First-principles data

compound & space group & system & method & result & observed \\
\hline
hafnium silicate & P-6m2 & oxygen-site phosphorus (next to 1 Si), 1 in 24 & LDA & calculated largest spacing between adjacent energy levels near the Fermi level 2.468 eV; calculated energy gap between occupied and unoccupied states 0.786 eV & undoped HfSiO4 (amorphous): band gap 6.0 eV \\
Au3AgIn & P3m1 & (11-20) surface, 4.6 Å film & PBE+D3(BJ) & electron work function 4.68 eV & - \\